First-principles data

Task: estimate the HSE06 on r2SCAN geometries result for an O atom (bonded to 2 In, 1 Ga and 1 Zn; 2.94 Å from the defect) at an O vacancy (charge +2; the missing O was bonded to 2 In and 2 Ga; nearest metals Ga at 2.0 Å, Ga at 2.3 Å, In at 2.5 Å, In at 2.5 Å and Ga at 3.0 Å) in amorphous InGaZnO4 (cooled at 3 K/ps) (remark: such values missed their lab check; a learned potential made the glass).
Answer: ¹⁷O NMR quadrupolar coupling parameter C_Q 4.47 MHz

Q: What does RPBE + transition-state theory with r2SCAN vibrations give for Ru(ads) on the Os2Al3-type Ru2Al3(112) surface (Al/Ru termination) (bulk-truncated surface, most stable termination) (remark: the same calculation in r2SCAN missed its lab check on pure metals' adatoms; uses lower magnetic states in which it wasn't relaxed; this ideal face wouldn't be stable in equilibrium)?
A: The log10 of the defect diffusion coefficient along [-110] in cm²/s at 300 °C is -13.1, the log10 of the surface mass-transport diffusivity δD (cm³/s) at 100 °C along [-110], stoichiometric crystal is -40.0, the log10 of the surface mass-transport diffusivity δD (cm³/s) at 300 °C along [-110], stoichiometric crystal is -29.7 and the log10 of the surface mass-transport diffusivity δD (cm³/s) at 400 °C along [-110], stoichiometric crystal is -26.8.

Q: What does r2SCAN on HSE06 geometries give for a P substitutional on Si (PSi) in alpha-quartz SiO2 (P3221, #154) (charge 0, spin 1/2, about C2 symmetry, nucleus: Si with 4 O at 1.61 to 1.62 Å, 3.02 Å from the atom with the most spin, mean of 2 alike) (remark: this charge is never the stable one; the isotropic part lacks core polarization)?
A: The isotropic part of the ²⁹Si hyperfine tensor is 3.32 MHz and the A_dip(²⁹Si) (A∥ = A_iso + 2A_dip) is -1.06 MHz.

Task: estimate the LAK result for Nb4N5 (I4/m, #87) (r2SCAN-optimized geometry).
Answer: specific Sharvin conductance, (001) plane 0.754 ×10¹⁵ S/m², specific Sharvin conductance, (100) plane 0.250 ×10¹⁵ S/m², specific Sharvin conductance, (110) plane 0.265 ×10¹⁵ S/m², specific Sharvin conductance, (101) plane 0.686 ×10¹⁵ S/m² and specific Sharvin conductance, (111) plane 0.636 ×10¹⁵ S/m²

Q: What does HSE06 give for an Ag substitutional on Si (AgSi) in alpha-Si3N4 (6c Wyckoff site, 4 N neighbors at an average of 1.74 Å, chemical potentials referenced to the elemental phases (Δμi = 0)) (remark: not checked against measurements)?
A: The ΔEf(q = -3) with the Fermi energy at the VBM is 17.87 eV.

Q: What does HSE06 on r2SCAN geometries give for an O atom (bonded to 1 In and 3 Ga; to 3 Ga without the defect; 2.65 Å from the defect) at an O vacancy (charge 0; the missing O was bonded to 2 In and 1 Ga; nearest metals In at 1.6 Å, Ga at 1.9 Å, In at 2.0 Å, Ga at 3.2 Å and Ga at 3.2 Å) in amorphous In-Ga-Zn-O (In:Ga:Zn = 1:3:2) (remark: such values missed their lab check; a learned potential made the glass)?
A: The ¹⁷O NMR quadrupolar coupling parameter C_Q is 4.02 MHz.

Q: What does r2SCAN+rVV10 give for H2O adsorbed on amorphous Al2O3 with 7.2 F per nm² (coverage 0.90 per nm², intact) (remark: one small patch, and a learned potential made the glass; the surface is metastable, as it has a lower form; a bond of the surface opens)?
A: The distortion energy of the surface on adsorption is 0.65 eV, the molecular deformation energy on adsorption is 0.02 eV, the E_int between the deformed adsorbate and surface is -2.06 eV, the Ec^nl contribution to E_ads is -0.09 eV, the ZPE change on adsorption is 0.13 eV and the top harmonic vibrational wavenumber of the adsorbate is 3807 cm^-1.

Task: estimate the RPBE on rescaled r2SCAN geometries result for a freestanding nanowire (growth direction [110], diameter 1.32 nm) of CoSi2 (Fm-3m, #225) (41 atoms/cell, cell formula Co14Si27) (remark: not checked against measurements).
Answer: energy ΔE above the bulk crystal at T = 0 K with Co metal as the reservoir for atoms in excess of stoichiometry 0.381 eV per atom and surface energy per nominal area at 0 K (excess atoms referenced to Co metal) 1.57 J/m^2

Q: What does r2SCAN give for an In atom (bonded to 4 O and 1 H; to 4 O without the defect; 1.98 Å from the defect) at interstitial H (charge -1; as H on metal; nearest metals Zn at 1.7 Å, In at 2.0 Å, Ga at 2.9 Å, Zn at 2.9 Å and Zn at 3.2 Å) in amorphous In-Ga-Zn oxide (In:Ga:Zn = 3:1:2) (remark: not checked against measurements; a learned potential made the glass; usually not the lowest form at this charge; without the cell's charged background, about 0.2 eV higher per unit of positive charge; with the core hole its sign may differ)?
A: The initial-state contribution to the In 1s binding energy shift from the average over In atoms in the defect-free film is 0.27 eV and the initial-state In 1s core-level shift (CLS) from the same atom's binding energy in the pristine structure is 0.18 eV.

Task: estimate the ωB97M-V//r2SCAN+rVV10 result for thiophene adsorbed on bare Si(100), with buckled dimers (p(2×2)) (undissociated, 0.85 molecules/nm²) (remark: the same calculation in r2SCAN+rVV10 missed its lab check).
Answer: adsorption energy, negative when adsorption is favourable -2.68 eV

Task: estimate the r2SCAN+rVV10 result for a substrate-free film of 7 cation layers cut parallel to (10-10) from a wurtzite-type AlN crystal (P63mc) (bare surfaces) (remark: not checked against measurements; the k-mesh can miss a band edge).
Answer: VBM depth below the mean vacuum level of the two faces 5.84 eV, average electron affinity (EA) of the top and bottom surfaces 2.62 eV and calculated band gap Eg (counting any surface states) 3.22 eV

Task: estimate the r2SCAN+rVV10//rev-vdW-DF2 result for CH3N(CH2)CHCHNCH3 on Co/Si-terminated CoSi(100) (remark: the same calculation in rev-vdW-DF2 missed its lab check; the slab's lower magnetic state isn't used).
Answer: formation energy relative to CH4(g), NH3(g) and H2(g) 4.97 eV